{"formula": "MnFe4Co2Ni", "sg": "#139", "case": "neutral point defect V_{Mn}, calculated in a cell of 32 atoms", "xc": "r²SCAN", "mean outward shift of the defect site's first shell of neighbours [Å]": -0.117, "largest shift of a host atom [Å]": 0.118}
{"formula": "Ba4P2O", "sg": "Cmce", "case": "(110) surface, 6.5 Å film", "xc": "HSE", "mean distance to the nearest neighbour [Å]": 2.740, "distance between the film's outermost nuclei [Å]": 5.509, "shortest distance between two atoms [Å]": 2.408}